First-principles data

crystal	symmetry	theory	volumetric mass density [g/cm^3]	energy relative to competing phases [meV atom⁻¹]	cohesive energy per atom [eV/atom]	measured
cubic NaCaSb	F-43m, No. 216	r2SCAN+rVV10	3.12	21	2.99	-
Ca2Al2O5	Pmna	r2SCAN	3.49	180	5.97	Ca2Al2O5 (Ima2): density 3.481 g/cm³ (X-ray density)